ScPtGe(001) slab [Pnma], film 14.8 angstroms in thickness / DFT-HSE06 / calculated energy band gap: 0.00 eV